Q: What does r²SCAN+rVV10 give for a top Hf atom (originally bonded to 6 F; already out on the surface, 6.3 Å from its lattice site) carrying 1 Cl (the surface has 1 F fewer) on surface-fluorinated monoclinic HfO₂(1̄11) (F coverage: 18.3 atoms/nm²) (rebuilt surface, 1.31 nm² simulation cell) (remark: the surface has many rebuilt forms, and lower ones may exist; the surface is metastable, as it has a lower form)?
A: The atomic charge of Hf from Bader analysis is 2.77 e, the outward displacement of the Hf atom is 0.00 Å, the smallest bond length linking the hafnium atom to the surface is 2.18 Å and the number of surface bonds retained by the Hf atom is 3.

Task: estimate the CCSD(T)//ωB97X-D3(BJ) result for the reaction AlCl(NiPr₂)(g) → Al(NiPr₂)(g) + Cl(g) (remark: not checked against measurements).
Answer: bond dissociation energy (BDE) at 0 K 3.29 eV